DFT results

As_2O≡Ga• near Al2O3 on cation-terminated In0.5Ga0.5As(001), 0.5 Å into the In0.5Ga0.5As from interface 2, the lower cation-terminated (001) face of In0.5Ga0.5As against Al2O3, total charge 0, reaction: Ga-F + H2O → Ga-OH + HF; RPBE (remark: one path at one site in one model; an end point may not be fully relaxed; more than one step, with one saddle converged; the path dips below its start; not checked against measurements); ΔE‡ (forward) 0.45 eV
Ge dangling bond with mixed back-bonding (two Si, one Ge) near SiO2-covered relaxed Si0.5Ge0.5(001), 0.9 Å into the Si0.5Ge0.5 from interface 1, total charge 0, reaction: Ge-H + H2O → Ge-OH + H2; RPBE (remark: one path at one site in one model; not checked against measurements); ΔE‡ (forward) 2.14 eV; back-reaction barrier, Eb,rev 0.84 eV; ΔE = E_final − E_initial 1.30 eV
near-interface Si-N bond in nitrided SiO2 on Si(001), 0.0 Å into the amorphous SiO2 from interface 2, total charge 0, reaction: Si-N + H2 → Si-H + H-N; RPBE (remark: one path at one site in one model; not checked against measurements); ΔE‡ (forward) 1.53 eV; back-reaction barrier, Eb,rev 1.01 eV; ΔE = E_final − E_initial 0.53 eV
a Ge dangling bond (backed by three Ge) near the interface of HfO2 on Ge(001), 0.7 Å into the Ge from interface 2, the lower (001) face of Ge against HfO2, total charge 0, reaction: Ge-H → bare Ge + H in a nearby bond; r2SCAN (remark: one path at one site in one model; not checked against measurements); ΔE‡ (forward) 1.77 eV; back-reaction barrier, Eb,rev 0.51 eV; ΔE = E_final − E_initial 1.26 eV
O vacancy near the interface of SiO2 on the polar faces of GaN, 3.0 Å into the amorphous SiO2 from interface 1, the Ga face, (0001), of GaN against SiO2, total charge 0, reaction: Si-Si + H2O → Si-OH + H-Si; HISS (remark: one path at one site in one model; may include a change elsewhere in the stack; not checked against measurements); ΔE‡ (forward) 1.20 eV; back-reaction barrier, Eb,rev 1.89 eV; ΔE = E_final − E_initial -0.70 eV
unbroken Si-O bond near the HfSiO4-on-Si(001) interface, 0.1 Å into the Si from interface 1, the upper (001) face of Si against HfSiO4, total charge 0, reaction: Si-O + H2 → Si-H + H-O; HISS (remark: one path at one site in one model; not checked against measurements); ΔE‡ (forward) 2.17 eV; back-reaction barrier, Eb,rev 1.17 eV; ΔE = E_final − E_initial 1.00 eV
near-interface Si dangling bond with three C back-bonds at SiO2/4H-SiC(11-20), 0.8 Å into the 4H-SiC from interface 1, total charge 0, reaction: Si-H + H2O → Si-OH + H2; HISS (remark: one path at one site in one model; more than one step, with one saddle converged; the reactants have a lower arrangement; not checked against measurements); ΔE‡ (forward) 1.75 eV